DFT results

Within DD-RSH-CAM, NaTaOCl4 (space group C2) (-1.6% biaxial strain in the (100) plane) is found to have a computed Eg^dir of 5.225 eV.

Ge₄SnSe₃Te₂ (space group R3m, rhombohedral) was studied in DFT (r2SCAN), where its density ρ equals 5.699 g/cm3, its avg. NN distance rNN equals 2.749 Å, its cell parameter a equals 4.089 Å, its c-axis length equals 54.41 Å and its average distance from the Ge site to its 6 nearest neighbors equals 2.977 Å.

Within DFT (PBEsol), Mg₃Rb₂SiAs₄ (space group C222, orthorhombic) is found to have a compression modulus of 25 GPa.

Within RPA@r2SCAN, Zr2CrAu (space group Fm-3m) is found to have a ΔEf of -0.08 eV/atom.

Within hybrid DFT (HSE06), Lu₃MgO (space group Pmmm, orthorhombic) (lattice parameters set to MgSc₃O values) is found to have a density of states within about 0.2 eV of the Fermi energy of 0.500 states/eV per atom.

Within hybrid DFT (HSE06), AlPd₂Pt (space group Fmmm, orthorhombic) is found to have a volume of 14.6 Å³ per atom.

Hf3Ge3N8 (space group R-3m) (-3% biaxial strain in the (11-20) plane) was studied in DFT (PBEsol), where its volume equals 11.3 Å³ per atom.

CoBa₃O₆ (space group C2/m, monoclinic) (lattice parameters set to Ba₃IrO₆ values) was studied in PBEsol+SOC, where its magnetic moment per atom equals 0.30 μ_B/atom.